First-principles data

* Ra6TeS5 (C2/m, no. 12): r2SCAN+rVV10 cell volume per atom 37.5 A^3/atom
* ZnSiP (C2/m): r2SCAN meta-GGA cell volume per atom 19.1 A^3/atom